Calculated properties

formula, space group, method, net magnetic moment [μB/atom]
Ni5HfO4(BO3)2, "Pnma, #62", r2SCAN+U, 0.00